RbPu<sub>2</sub>F<sub>8</sub> (C2/m)
functional: r2SCAN+U
Pu-projected spin moment magnitude from a calculation with spin-orbit coupling: 3.86 μB
net spin moment with SOC: 8.68 μB per formula unit